Simulation summary

Within derived from HSE06, and from the study of doping limits (r²SCAN, against HSE06's band edges), NaLiMg2Zn2Al2Te8 (space group P-4) is found to have a span between the two doping limits of 0.79 eV.
Mg2AlGe2P5 (space group I-4) was studied in derived from HSE06, and from the study of doping limits (r²SCAN, against HSE06's band edges), where its span between the two doping limits equals 0.45 eV.
CuZn2InS4 (space group I-4) was studied in derived from HSE06, and from the study of doping limits (r²SCAN, against HSE06's band edges), where its span between the two doping limits equals 1.21 eV.
Within derived from HSE06, and from the study of doping limits (r²SCAN, against HSE06's band edges), Cu3Al4PS6 (space group R3) is found to have a span between the two doping limits of 1.24 eV.
Within derived from HSE06, and from the study of doping limits (r²SCAN+rVV10, against HSE06's band edges), SrSmInSeS3 (space group Pnma) is found to have a span between the two doping limits of 0.55 eV.
Zn4PS2Br (space group Pmn21) was studied in derived from HSE06, and from the study of doping limits (r²SCAN, against HSE06's band edges), where its span between the two doping limits equals 0.64 eV.
Rb2MgZn2Sn2S8 (space group C2) was studied in derived from HSE06, and from the study of doping limits (r²SCAN, against HSE06's band edges), where its span between the two doping limits equals 0.62 eV.
Within derived from HSE06, and from the study of doping limits (r²SCAN, against HSE06's band edges), NaMgAlP2 (space group P21/c) is found to have a span between the two doping limits of 1.60 eV.
Within derived from HSE06, and from the study of doping limits (r²SCAN+rVV10, against HSE06's band edges), Na2Mg4GaAlTe8 (space group P1) is found to have a span between the two doping limits of 0.48 eV.
ZnTeO4 (space group P2/c) was studied in derived from HSE06, and from the study of doping limits (r²SCAN, against HSE06's band edges), where its span between the two doping limits equals 1.96 eV.
Within derived from HSE06, and from the study of doping limits (r²SCAN, against HSE06's band edges), Li2Mg2Si3Te3Se6 (space group P1) is found to have a span between the two doping limits of -0.21 eV.
Within derived from HSE06, and from the study of doping limits (r²SCAN, against HSE06's band edges), Mg3HgAl4Se10 (space group C2) is found to have a span between the two doping limits of 0.89 eV.